First-principles data

At the HSE06 hybrid DFT level, a defect pair of a F interstitial and Se at a substitutional site in Si (charge 0, spin 1/2, about Cs symmetry, nucleus: F with 1 Si at 1.62 Å, part of the defect, 3.13 Å from the atom with the most spin) (remark: probably depends on the cell's size; sensitive to the k-mesh; in a test radical the isotropic part was over 25% off the all-electron value) shows an isotropic ¹⁹F hyperfine coupling constant of 20.0 MHz and a ¹⁹F axial hyperfine parameter (A∥ − a_iso)/2 of 4.11 MHz.

At the harmonic transition-state theory on rev-vdW-DF2 level, the NiCl2* → NiCl* + Cl* step on Ni-terminated δ-Ni2Si(100), indexed with b < a < c, at an Si precoverage of 13.4 nm⁻² (slab area 1.05 × 10⁻¹⁴ cm² per cell) (remark: this method missed its lab check on clean surfaces' barriers; the surface itself rearranges; it may split as it lands; the saddle is mainly another motion than the bond's breaking) shows a log10 of the forward rate coefficient in s⁻¹ at 200 °C of 10.8, a log10 of the forward rate coefficient in s⁻¹ at 300 °C of 11.0 and a log10 of the forward rate coefficient in s⁻¹ at 400 °C of 11.2.

At the r2SCAN+rVV10 level, nonpolar orthorhombic Pbcn Hf0.5Zr0.5O2 co-doped with 6.25% Sc on the cation sublattice and 3.12% Cl on the anion sublattice (cell and ions relaxed to zero stress, single Hf15Zr15Sc2O62Cl2 SQS cell) shows an effective coordination number of Sc of 5.1, a mean bond length of scandium atoms of 2.081 Å, an effective coordination number of Hf of 5.7, a mean bond length of hafnium atoms of 2.080 Å, an effective coordination number of Zr of 5.6 and a mean bond length of zirconium atoms of 2.097 Å.

According to rev-vdW-DF2, the band of the rock of CH3 bonded to two Ru (the lower in wavenumber of 2 such; one mode per cell) at the reacting site after the step AlMe3 → AlMe2* + Me* on bare ruthenium (0001) substrate (computational cell 1.0 nm² in area) (remark: not checked against measurements; the product may have lower forms) has an infrared intensity I⊥ (per cell, field perpendicular to the surface plane) of 0.0 km/mol.

According to optB88-vdW//rev-vdW-DF2, CF4(ads) on Rh(100) (remark: the same calculation in rev-vdW-DF2 missed its lab check) has a chemisorption or physisorption energy (negative if bound) of -0.22 eV and an energy of formation from HF(g), CH4(g) and H2(g) of 2.24 eV.

At the r2SCAN ΔSCF on r2SCAN+rVV10 geometries level, a surface Hf atom (bonded to 6 O, and to N of the adsorbate; 1.5 Å below the adsorbate-free surface's top heavy atom) beside the adsorbed product of the step O-H* + SiH2(NEt2)2 → O-SiH2(NEt2)* + HNEt2 on hydroxylated m-HfO2(-111) slab with 2.3 singly coordinated and 2.3 bridge-bonded OH groups per nm² of surface (0.76 nm⁻² coverage) (remark: its lab check passed, but had no case like this; the product may have lower forms; less sure for a transition metal in a compound) shows a Hf 4f7/2 binding energy shift relative to the substrate peak of 0.20 eV, a Hf 4f7/2 core-level shift excluding final-state screening, relative to the same line of the substrate of 0.18 eV and a final-state (screening) contribution to the Hf 4f7/2 binding energy shift from the substrate line of 0.02 eV.

According to ωB97M-V//ωB97X-D3(BJ), the gas-phase reaction Al(CH3)(NH2)Cl + NH3 → Al(NH2)2Cl + CH4 has an Eckart tunnelling correction κ for the highest-energy TS at 100 °C of 5, an Eckart tunnelling correction κ for the highest-energy TS at 200 °C of 2.6, an Eckart tunnelling correction κ for the highest-energy TS at 300 °C of 1.9 and an Eckart tunnelling correction κ for the highest-energy TS at 400 °C of 1.6.

According to rev-vdW-DF2//r2SCAN+rVV10, the reaction Ga(CH3)3(g) → Ga(CH3)2* + CH3* (dissociative adsorption; Ga(CH3)2 goes to the P atom and CH3 to the Ga atom) at two bonded surface atoms (bare Ga and bare P) on clean In0.5Ga0.5P (110) facet (slab model with a 1.36 nm² lateral cell) (remark: not checked against measurements; one random arrangement of the alloy) has an adsorption energy of the reactant before it reacts (negative values mean binding) of -0.98 eV.

According to r2SCAN + Kubo-Greenwood on PBEsol geometries, amorphous Ti36Al54O10 (melt-quenched, atoms at rest) (remark: this method missed its lab check on glasses; a learned potential made the glass) has a resistivity at 0 K of 201 μΩ cm.

According to DD-PBE0 on r2SCAN geometries, interstitially incorporated Co in amorphous Ge2As3Se5 (energetically preferred site of each cell, arithmetic mean over cells) (remark: not checked against measurements; a learned potential made the glass; the guest binds to a flaw of the glass in some cells) has an ε(+/2+) − Ev of 0.29 eV, an ε(0/+) − Ev of 0.96 eV and an acceptor ionization energy (-/0) of 1.11 eV.

At the rev-vdW-DF2 level, Al(CH3)3 on η2-CuAl(001) with mixed Al/Cu termination (cell axes ordered b < c < a) shows a shortest Al-Cu distance (adsorbate Al, surface Cu) of 2.37 Å, a shortest adsorbate-surface Al-Al bond length of 2.73 Å, a shortest C-Al distance (adsorbate C, surface Al) of 2.18 Å and a maximum Al–C bond distance in the adsorbate of 2.20 Å.

At the r2SCAN meta-GGA level, an extra Ru atom in amorphous SrTiO3 (charge 0, mean over cells) (remark: a learned potential made the glass) shows a q_Bader(Ru) at the migration saddle of 0.41 e, a total magnetic moment at the transition state of migration of 0.0 Bohr magnetons, a minimum Ru–neighbour separation at the saddle point of the migration path of 2.04 Å and a saddle-point strain energy of the amorphous network during migration of 2.02 eV.

According to RPBE on r2SCAN geometries, Ge on Ti's site in amorphous Ti35Al15N50 (mean over sites) (remark: not checked against measurements; a learned potential made the glass) has an energy of substitution with Ge and Ti chemical potentials taken from the bulk elements of 3.64 eV.

At the ωB97M-V/SMD//B3LYP-D4 level, the first transition state in the aqueous cleavage of the Sn-O bond of Sn(OH)3-OGa(OH)2(H2O) (a cluster model of an oxide of In, Ga, Zn or Sn, such as IGZO or ITO) by HCl (3 further explicit waters, etchant at 1 mol/L, its parts already together, a path on which the metal first binds the new group; at this point: Sn-Cl forms) shows a Sn-O WBO (bond to leaving group) of 0.39, a leaving-oxygen IAO charge of -0.83 e and a Wiberg bond order of the Sn–Cl bond being formed of 0.14.

According to r2SCAN on HSE06 geometries, a defect pair of Hf on the Al site and Hf on the Al site in AlN (net charge +1, electron spin 1/2, roughly Cs local symmetry) has a net unpaired spin on all aluminum atoms combined of 0.15 electrons, a net unpaired spin on all hafnium atoms combined of 0.54 electrons and a net unpaired spin on all nitrogen atoms combined of 0.32 electrons.

At the r2SCAN ΔSCF on r2SCAN+rVV10 geometries level, a C atom (bonded to H and 2 C; one of 3 alike) of adsorbed InCp (with a ligand detached from its metal) on clean amorphous InGaZnO4 surface (0.86 nm⁻² coverage) (remark: not checked against measurements; one small patch, and a learned potential made the glass; partly dissociated, with a bond stretched by over 18%) shows a core-level C 1s binding-energy shift (relative to C bonded to H, 2 C and In in gaseous InCp) of -0.09 eV, an initial-state part of the C 1s shift (relative to C bonded to H, 2 C and In in gaseous InCp) of 1.14 eV and a final-state (screening) part of the C 1s shift (relative to C bonded to H, 2 C and In in gaseous InCp) of -1.23 eV.